DFT results

- α-cristobalite SiO2(101) surface with 4.9 single silanols/nm², etch step (*O)2TiF2 + HF(g) + H2O(g) → (*O)TiF3 + *OH + H2O(g) (HF breaking the Ti-O back bond, with H2O as the proton's relay; once the site has reacted with 1 HF; Ti in place of the reacting Si atom; the site also has a dative bond to *OH), A_cell = 1.63 nm²: HSE06-D3(BJ)//r2SCAN+rVV10 (remark: not checked against measurements) total adsorption energy of the two co-adsorbed reactants (negative for exothermic adsorption) -1.25 eV, reaction energy from separated reactants to separated products -0.34 eV, relative energy of the adsorbed product state (separated reactants = 0) -0.80 eV, desorption energy E_des of the volatile product 0.46 eV